DFT results

crystal, space group, case, method, computed widest gap near the Fermi level [eV], computed gap between filled and empty levels [eV]
ordered Sn0.75Ge0.25O2, Immm, "neutral O vacancy defect (VO) (site 3 of 3), 24-atom cell", HSE06@PBE, 1.155, 1.155